First-principles data

At the rev-vdW-DF2 level, an ordered monolayer of the thiol C6H5F9S (R-SH → RS* + ½ H2, R = 1H,1H,2H,2H-perfluorohexyl) on bare NiAl(110) (3.46 molecules per nm², 2 per cell) (remark: this kind of calculation missed its lab check; such changes were mostly too negative) shows a work function shift relative to the uncoated surface of 0.08 eV. At the PBEsol on HSE06 geometries level, In on Ga's site next to Mn on Ga's site in wurtzite GaN (P63mc) (charge +2, spin 1, about C1 symmetry) shows a combined contribution of all gallium atoms to the net spin magnetisation of 0.12 electrons, a combined contribution of all indium atoms to the net spin magnetisation of 0.01 electrons, a combined contribution of all manganese atoms to the net spin magnetisation of 1.77 electrons and a combined contribution of all nitrogen atoms to the net spin magnetisation of 0.10 electrons.